First-principles data

With r²SCAN+rVV10, we obtain for a neutral In vacancy (site 2 of 3) in In3Ga5P6As2 (R3m) (48-atom cell, from the pure elements) a defect formation energy of 3.9 eV.
Calculations on neutral W_Ti (site 1 of 2) in WTi₃O₈ (P2/m) (24-atom cell, μi = μi(pure element)) with GGA-PBEsol (remark: doubtful: the cells may differ in a second way, such as a distortion that only some of them made, so their differences needn't come from the stated change) yield a defect formation energy of 3.2 eV.
Calculations on a neutral In vacancy in BaRuIn3 (Pm-3m) (40-atom cell, from the pure elements) with r²SCAN+SOC (remark: doubtful: it includes the strain energy of another functional's geometry) yield a defect formation energy of 2.1 eV.
With WC, we obtain for neutral In_Al (next to 11 Al and 1 In) in InAl₈ (I4/mmm) (27-atom simulation cell, Al-rich chemical potentials) (remark: doubtful: it includes the strain energy of another functional's geometry) a defect formation energy of 0.1 eV.
With r²SCAN, we obtain for a neutral In vacancy in NbMn4In (F-43m) (24-atom cell, from the pure elements) a defect formation energy of 3.1 eV.
Calculations on neutral Bᵢ in AgCuGa (P6̄m2) (36-atom cell, μi = μi(pure element)) with r²SCAN+D3(BJ) yield a defect formation energy of 2.4 eV.
With BEEF-vdW, we obtain for neutral Y_Sc in YScRhPt (P4mm) (32-atom cell, μi = μi(pure element)) (remark: doubtful: it includes the strain energy of another functional's geometry) a defect formation energy of 0.3 eV.
Calculations on a neutral Fe interstitial in Ba3Fe3Si2TaO14 (P321) (46-atom cell, from the pure elements) with r²SCAN+rVV10 (remark: not the ground state) yield a defect formation energy of 1.2 eV.
Calculations on neutral Y_Sc (site 2 of 2) in YSc₃Al₂N₆ (C2/m) (36-atom cell, μi = μi(pure element)) with r²SCAN+rVV10 yield a defect formation energy of 0.9 eV.
With PET-OMat-S (machine-learned potential), we obtain for a neutral Nb-on-Mo antisite in Nb4MoCN4 (P3m1) (40-atom cell, from the pure elements) a defect formation energy of -0.8 eV.
Calculations on neutral N_P in Ga₄N₂PAs (Cm) (32-atom cell, μi = μi(pure element)) with DFT-LDA (remark: doubtful: it includes the strain energy of another functional's geometry) yield a defect formation energy of -0.3 eV.
With SOGGA11, we obtain for neutral Ti_Ir in TiIr₂In (P4/mmm) (32-atom cell, μi = μi(pure element)) (remark: doubtful: it includes the strain energy of another functional's geometry) a defect formation energy of 1.0 eV.
With r²SCAN, we obtain for neutral Va_Zn (5-fold site) in Ca₂Zn₃Ga₄Al (P4̄m2) (40-atom cell, μi = μi(pure element)) (remark: doubtful) a defect formation energy of 1.1 eV.
Calculations on neutral Ge_Ti (8-fold site) in Zr₅Ti₅Ge₆ (Amm2) (32-atom cell, μi = μi(pure element)) with r²SCAN yield a defect formation energy of 2.3 eV.
Calculations on a neutral Ge vacancy in Sr3NiAl3Ge2 (P31m) (27-atom cell, from the pure elements) with AM05 (remark: doubtful: it includes the strain energy of another functional's geometry) yield a defect formation energy of 0.9 eV.
With HSE, we obtain for neutral Va_Cu (site 1 of 4) in AgCu₃In (P1̄) (30-atom cell, μi = μi(pure element)) (remark: doubtful: it includes the strain energy of another functional's geometry) a defect formation energy of 0.6 eV.